C16H12F4N2O3S (P-1) | r2SCAN+rVV10 | first-neighbor distance r(C–S) 1.70 Å
C8H14B2F8N2 (P21/c) | r2SCAN+rVV10 | mean Bader atomic volume of carbon 8.7 Å3 | mean Bader atomic volume of hydrogen 5.8 Å3 | mean Bader atomic volume of boron 1.0 Å3 | mean Bader atomic volume of nitrogen 9.9 Å3 | mean Bader atomic volume of fluorine 15.7 Å3